Simulation summary

Formula, Space group, measured, Theory, Remark, Result
yttrium metaborate (YB3O6), P6_3/mmc, -, DFT-r2SCAN, -, incompressibility 87 GPa
CdBe2Se3, Cmc2_1, -, DFT-HSE06, -, calculated energy band gap 3.41 eV
ZrOsB, P-62m, -, DFT-r2SCAN, with spin-orbit coupling, decomposition energy (negative if stable) 65 meV per atom
BiCu23GaAs6PS32, Cm, -, r2SCANh, -, volume per atom 18.4 Å³ per atom
Ge3Te2O12, R-3, -, DFT-HSE06, -, enthalpy of formation -1.09 eV atom⁻¹
beta-tungsten diphosphide, -, density 9.17 g/cm³ (MoP2 type), r2SCANh, -, density 9.28 g/cc; decomposition energy (negative if stable) -51 meV per atom
NbNi6IrPt3ZnAl8, Imm2, -, DFT-PBEsol, -, magnetic moment 0.00 μB per atom
In7AsP6, R3, -, r2SCAN+rVV10, -, "calculated smallest direct band-gap energy Eg,dir 0.93 eV"